Calculated properties

Compound	Space group	System	Method	Result
Ni4AlAs3	#187	-	DFT-PBEsol	volume 13.8 Å^3/atom
In2MnFeO6	#187	-	DFT-PBEsol	maximum local spin moment 3.849 Bohr magnetons
CdSnO3	#155	biaxially strained by -1.5% in the (0001) plane	DFT (r2SCAN)	average electron effective mass 0.20 m0
BAs	-	freestanding sheet	DFT-PBEsol	calculated Eg^dir 0.748 eV